First-principles data

Compound & Symmetry & Case & Method & Result & lab value \\
\hline
Sc5GaN6 & No. 12 & - & GGA-PBEsol & cell parameter a 16.21 Å; cell length b 3.137 Å; lattice constant c 5.454 Å; calculated density 4.790 g/cm³; avg. NN distance rNN 2.198 Å; lattice parameter β (conventional cell) 108.9 degrees & - \\
Mg3F2Br4 & No. 139 & - & GGA-PBEsol & cell parameter a 7.723 Å; lattice constant c 7.567 Å; calculated density 3.168 g/cm³; avg. NN distance rNN 2.258 Å; minimum atomic pair distance r_min 1.892 Å & - \\
PZT 50/50 (Pb2ZrTiO6) & No. 25 & - & GGA-PBE & cell parameter a 4.020 Å; cell length b 7.967 Å & - \\
HfSiO & P4/nmm & N substituting for O, 1 in 8 & GGA-PBEsol & cell parameter a 3.258 Å; lattice constant c 7.190 Å; average distance from the dopant site to its 5 nearest neighbors 2.280 Å; relative change in mean atomic volume -0.132 % & - \\
ordered SnS0.25Se1.75 & No. 6 & - & r2SCAN+D3(BJ) & cell parameter a 6.587 Å; cell length b 3.807 Å; lattice constant c 12.39 Å & - \\
TiV3O8 & No. 10 & - & GGA-PBEsol & cell parameter a 4.550 Å; cell length b 2.840 Å; lattice constant c 9.119 Å; lattice parameter β (conventional cell) 90.33 degrees & - \\
rock-salt lead selenide & - & - & GGA-PBE & cell parameter a 6.219 Å & a = 6.124 Å (halite, 298 K) \\
GaInN2 & P3m1 & O substituting for N (next to 1 Ga and 3 In), 5.56% O & GGA-PBEsol & cell parameter a 3.355 Å; lattice constant c 5.528 Å; average distance from the dopant site to its 4 nearest neighbors 2.121 Å; relative change in mean atomic volume 0.556 % & - \\
ZnTiMoO6 & Cm & - & DFT-LDA & cell parameter a 9.483 Å; cell length b 3.670 Å; lattice constant c 6.358 Å; calculated density 5.008 g/cm³; avg. NN distance rNN 1.811 Å; lattice parameter β (conventional cell) 113.9 degrees & - \\
PtCu4Al2 & No. 160 & Cd(Cu) center (next to 3 Al, 6 Cu and 3 Pt), doped with 25% cadmium & GGA-PBEsol & cell parameter a 2.747 Å; lattice constant c 46.63 Å; average distance from the dopant site to its 12 nearest neighbors 2.895 Å; relative change in mean atomic volume 11.01 % & - \\
La7RuPdTe2 & No. 8 & Cl(Te) center (7-fold site), doped with 16.7% chlorine & DFT-LDA & cell parameter a 18.75 Å; cell length b 3.981 Å; lattice constant c 9.747 Å; average distance from the dopant site to its 7 nearest neighbors 3.157 Å; relative change in mean atomic volume -1.458 % & - \\
La2NiSi3 & No. 187 & - & DFT-LDA & cell parameter a 4.025 Å; lattice constant c 8.510 Å & - \\
ordered Ge0.75Si0.25 & No. 166 & As(Ge) center (site 2 of 3), +1% biaxial strain in the (0001) plane (cubic {111}), 1 in 24 substituted & GGA-PBE & cell parameter a 4.057 Å; lattice constant c 39.27 Å; average distance from the dopant site to its 4 nearest neighbors 2.542 Å; relative change in mean atomic volume 0.357 % & - \\
Sr2HfTiO6 & I4/m & Bi substituting for Hf, 1 in 4 & GGA-PBEsol & cell parameter a 5.622 Å; lattice constant c 8.122 Å; average distance from the dopant site to its 6 nearest neighbors 2.172 Å; relative change in mean atomic volume 1.741 % & - \\
Si2Ge2H & - & 2D sheet & r2SCAN meta-GGA & cell parameter a 3.907 Å; thickness d from the bottommost to the topmost atom 13.49 Å & - \\
MnNiP & P-62m & Se substituting for P (next to 3 Mn and 6 Ni), 16.7% Se & GGA-PBEsol & cell parameter a 5.831 Å; lattice constant c 3.430 Å; average distance from the dopant site to its 9 nearest neighbors 2.351 Å; relative change in mean atomic volume 2.495 % & - \\